Task: estimate the PBEsol result for Ca_{Mg} in MgMoRh2 in P4/mmm (substitution level 1/8).
Answer: substitution energy 1.10 eV

Task: estimate the PBEsol result for neutral Ru_{i} in BaRu2Ge2 in Fddd (supercell size: 30 atoms, reference: pure elements).
Answer: defect formation energy 2.38 eV